Computed values

CO on clean NiO(100), coverage 0.73 per nm², intact; r²SCAN+rVV10 (remark: no Hubbard U); shortest adsorbate–surface C–Ni distance: 1.88 Å; maximum change in C–O bond length upon adsorption: 0.006 Å